{"formula": "monoclinic InAl4As3Sb2 (010)", "sg": "#8", "case": "8.4 Å film", "xc": "HSE06 hybrid DFT", "ionization potential (IP) [eV]": 5.5}
{"formula": "orthorhombic Sc2Se2Te", "sg": "#71", "case": "Sb_Te, 1 in 9", "xc": "r2SCAN meta-GGA", "calculated largest gap near E_F [eV]": 0.310, "calculated energy gap between occupied and unoccupied states [eV]": 0.310}